Computed values

With optB88-vdW, we obtain for P substituting for Si (site 3 of 5) in Ge3Si5 [P2/m] (1 in 20) a calculated E_LUMO − E_HOMO of 0.000 eV. Calculations on neutral H at an interstitial site (H_i) in RuPb3O6 [Cmc2_1, #36] (40-atom supercell) with LDA yield a calculated E_LUMO − E_HOMO of 0.000 eV. With HSE06, we obtain for neutral P on the Al site (P_Al) (next to 1 As and 3 P) in Ga3Al3P5As [P2, #3] (24-atom supercell) a calculated E_LUMO − E_HOMO of 0.000 eV. With HSE06, we obtain for As on the Te site (As_Te) in KAuTe [P6_3/mmc, #194] (1 out of 8) a calculated E_LUMO − E_HOMO of 0.000 eV. With GAM, we obtain for La2YNi [Pnma, #62] a calculated E_LUMO − E_HOMO of 0.000 eV. Calculations on In7AlAs8 [Pmm2] with PBEsol yield a calculated E_LUMO − E_HOMO of 0.000 eV. Calculations on Si on the Sn site (Si_Sn) (site 2 of 2) in SnGe5 [P1, #1] (1 out of 6) with r2SCAN yield a calculated E_LUMO − E_HOMO of 0.018 eV. With HSE12, we obtain for In on the Ti site (In_Ti) in TiO2-II (1 out of 16) a calculated E_LUMO − E_HOMO of 2.506 eV, a M_tot per cell of 1 μ_B and a highest spin magnetic moment among all atomic sites of 0.480 μ_B. With HSE06, we obtain for Mo substituting for Se in β-InSe [P63/mmc] (1 in 16) a calculated E_LUMO − E_HOMO of 0.000 eV, a M_tot per cell of 2 μ_B and a highest spin magnetic moment among all atomic sites of 1.767 μ_B. With evGW0@r2SCAN, we obtain for Te on the Zn site (Te_Zn) in wurtzite ZnO (1 out of 18) a calculated E_LUMO − E_HOMO of 1.512 eV. Calculations on Ge2Sb2SeTe4 [Cm, #8] with PBEsol yield a calculated E_LUMO − E_HOMO of 0.000 eV. Calculations on N on the B site (N_B) in CaB12Sn [Fm-3m, #225] (1 out of 48) with PBEsol yield a calculated E_LUMO − E_HOMO of 0.000 eV. Calculations on Ru on the Ta site (Ru_Ta) in M'-type GdTaO4 (1 out of 4) with PBE0 yield a calculated E_LUMO − E_HOMO of 3.288 eV, a M_tot per cell of 31 μ_B and a highest spin magnetic moment among all atomic sites of 6.853 μ_B. Calculations on Pb on the Sn site (Pb_Sn) (next to 3 S and 3 Se) in ZrSn2S2Se4 [P3m1, #156] (1 out of 8) with HSE06+D3(BJ) yield a calculated E_LUMO − E_HOMO of 0.511 eV. With WC, we obtain for Mn substituting for Zn in stannite Cu2ZnGeSe4 [I-42m] (1 in 4) a calculated E_LUMO − E_HOMO of 0.000 eV. With PBEsol, we obtain for Bi on the Te site (Bi_Te) (site 3 of 5) in TlGe3SbTe5 [Cm, #8] (1 out of 15) a calculated E_LUMO − E_HOMO of 0.000 eV. Calculations on neutral H at an interstitial site (H_i) in YPd3Se4 [Pm-3n, #223] (32-atom supercell) with r2SCAN yield a calculated E_LUMO − E_HOMO of 0.000 eV. Calculations on In6NP3As2 [Cm, #8] with r2SCAN+D3(BJ)-ATM yield a calculated E_LUMO − E_HOMO of 0.000 eV. With DSH, we obtain for Re on the Ta site (Re_Ta) in SrTa2O6 [Pnma, #62] (1 out of 8) a calculated E_LUMO − E_HOMO of 2.718 eV and a M_tot per cell of 2 μ_B. Calculations on As substituting for Se (site 1 of 3) in ZrSn4S7Se3 [P3m1] (1 in 9) with MS0 (remark: doubtful: the moment doesn't fit the electron count, so bands are partly filled on this k-mesh) yield a calculated E_LUMO − E_HOMO of 0.000 eV. With HSE06, we obtain for neutral Al on the Pu site (Al_Pu) in PuAl2 [Fd-3m, #227] (24-atom supercell) (remark: doubtful: the moment doesn't fit the electron count, so bands are partly filled on this k-mesh) a calculated E_LUMO − E_HOMO of 0.000 eV, a M_tot per cell of 4.755 μ_B and a highest spin magnetic moment among all atomic sites of 5.432 μ_B. With HSE06, we obtain for Sb on the Zn site (Sb_Zn) (site 3 of 3) in Mg2HgZn3S6 [Cm, #8] (1 out of 9) a calculated E_LUMO − E_HOMO of 1.054 eV, a M_tot per cell of 1 μ_B and a highest spin magnetic moment among all atomic sites of 0.517 μ_B. With DD-r2SCANH, we obtain for a neutral O vacancy (site 1 of 3) in La2Ti2O7 [C2/m] (33-atom cell) a calculated E_LUMO − E_HOMO of 3.657 eV. With rVV10, we obtain for Fe substituting for Ti in TiSn3SSe7 [P3m1] (1 in 4) (remark: doubtful: the moment doesn't fit the electron count, so bands are partly filled on this k-mesh) a calculated E_LUMO − E_HOMO of 0.000 eV.